Compound, Symmetry, Case, Theory, Remark, net μ_spin per cell [μB], Maximum local spin moment [μB]
ZrLi2TeO6, R3, "neutral Zr-site vacancy (V_Zr), 40-atom simulation cell", RPBE, -, 4, 0.370
MgZn2S3, P3m1, "neutral Mg vacancy, 24-atom cell", DFT (PBEsol), "doubtful: the moment doesn't fit the electron count, so bands are partly filled on this k-mesh", 1.038, 0.168
Al2InP3, P3m1, "neutral P-site vacancy (V_P) (next to 3 Al and 1 In), 24-atom simulation cell", DFT (PBE), "doubtful: the moment doesn't fit the electron count, so bands are partly filled on this k-mesh", 0.776, 0.041
GaAl6P7, Cm, "neutral P vacancy (site 1 of 7), 42-atom cell", r2SCAN meta-GGA, -, 1, 0.072